{"compound": "SnSb4Se7", "space_group": "#11", "method": "r2SCAN+rVV10 shifted to the HSE06 gap", "refractive index at long wavelengths": 3.95, "electronic permittivity": 15.6, "refractive index at 589 nm": 5.22, "birefringence at long wavelengths": 0.708, "birefringence at 589 nm": 2.023, "onset of direct absorption at 1 per μm [eV]": 1.14}
{"compound": "La2Pt2Ga", "space_group": "C2/c", "method": "r2SCAN meta-GGA", "absorption of a small sphere in water (400 to 700 nm) [μm²/μm³]": 19, "absorption of a small sphere in water (700 to 1350 nm) [μm²/μm³]": 4.6}
{"compound": "CaAu2Zn9", "space_group": "#141", "method": "r2SCAN meta-GGA", "field gradient Vzz (Ca) [×10²¹ V/m²]": 0.00}
{"compound": "TiPd12In3", "space_group": "#123", "method": "r2SCAN meta-GGA", "mean interband ε2 from 800 to 2500 nm": 40}